First-principles data

an O vacancy near the interface of amorphous SiO2 on amorphous InGaZnO4 (model 2), 5.7 Å into the amorphous SiO2 from interface 2, at a site bonded to 2 Si by TASK (remark: one site in one model; shallow levels aren't counted) => equilibrium trap charge state with EF at Ev of a-InGaZnO4 2 e, stable charge state with the Fermi level at the conduction band minimum of a-InGaZnO4 0.00 e